DFT results

r²SCAN on r²SCAN+rVV10 geometries gives a C atom (in a molecule with no bond to the surface; bonded to 2 H and 2 C) of intact adsorbed Si(nPr)(OMe)3 on α-cristobalite SiO2(101) with OSiMe3 and OH coverages of 2.4 and 2.4 nm⁻² (surface concentration Γ = 0.61 nm⁻²) (remark: one of several forms of this termination) an initial-state Bader charge of C (no core hole) of 0.06 e, a Bader charge of C with the core hole (hole charge included) of -1.07 e and a number of electrons gained by the adsorbate on core-hole formation from Bader analysis, which overestimates the charge transfer of 0.05. r²SCAN on r²SCAN+rVV10 geometries predicts that a C atom (bonded to 3 H and C; one of 2 alike) of intact adsorbed SiH3(NEt2) on amorphous HfO2 with a surface OH density of 6.7 nm⁻² (surface concentration Γ = 0.84 nm⁻²) (remark: one small patch, and a learned potential made the glass) has an initial-state Bader charge of C (no core hole) of 0.09 e, a Bader charge of C with the core hole (hole charge included) of -1.13 e, a number of electrons gained by the adsorbate on core-hole formation from Bader analysis, which overestimates the charge transfer of 0.10 and a full span of initial-state C 1s XPS shifts within the set of like atoms (highest − lowest) of 0.18 eV.